Computed values

Calculations on the gas-phase reaction NiI2 + NH3 → NiI(NH2) + HI with transition-state theory on CCSD(T)//PBE0-D3(BJ) (remark: not checked against measurements; the saddle lies below the separated products; the program warned about an electronic state; the barrier from the reactants' complex may be much higher) yield a log10 of the pseudo-first-order rate constant in s⁻¹ at 100 Pa of co-reactant and 200 °C of -4.6, a log10 of the pseudo-first-order rate constant in s⁻¹ at 100 Pa of co-reactant and 300 °C of -3.0 and a log10 of the pseudo-first-order rate constant in s⁻¹ at 100 Pa of co-reactant and 400 °C of -1.8.

Calculations on the gas-phase reaction TiEt4 + H2S → TiEt3(SH) + C2H6 with transition-state theory on PBE0-D3(BJ) (remark: not checked against measurements; the barrier from the reactants' complex may be much higher) yield a log10 of the pseudo-first-order rate constant in s⁻¹ at 100 Pa of co-reactant and 300 °C of -0.5 and a log10 of the pseudo-first-order rate constant in s⁻¹ at 100 Pa of co-reactant and 400 °C of -0.2.